Computed values

SevenNet-l3i5 (machine-learned potential) predicts that ScAgCd2 in Fm-3m, No. 225 ((111)-plane biaxial strain: +1.6%, cell clamped out of plane) has an energy relative to the unstrained cell of 4.749 meV/atom and a mean in-plane stress, positive in tension of 2.231 GPa.
DFT-HSE06 predicts that NiCo2Ga3 in P4/mmm, No. 123 has a calculated band gap of 0.0 eV.
DFT-PBEsol predicts that MgCN2 in P63/mmc has a lowest optical phonon at the zone centre (negative if imaginary) of 30.40 cm⁻¹.
DSH gives AlPTeSe3 in P1, No. 1 a calculated band gap of 2.0 eV.
DFT-r2SCAN gives RhNiZn2 in I4/mmm a lattice constant a of 4.134 Å, a lattice constant c of 5.846 Å, a density of 9.718 g/cm³, a mean distance to the nearest neighbour of 2.531 Å and a mean distance from Rh to its 8 nearest neighbours of 2.532 Å.
PET-OMAD-S (machine-learned potential) predicts that CaCdCu4O6 in Pmm2 (+3% biaxial strain in the (100) plane) has a lowest optical phonon at the zone centre (negative if imaginary) of 65.34 cm⁻¹.
DFT-r2SCAN gives NaAgCdGeSe4 in I-4, No. 82 (under uniaxial strain of +1% in the [100] direction, other dimensions fixed) a lowest optical phonon at the zone centre (negative if imaginary) of 30.27 cm⁻¹.
r²SCAN+SOC gives Ca2Au in Cmce (-1% uniaxial strain along [100]) a volume of 34 Å³/atom.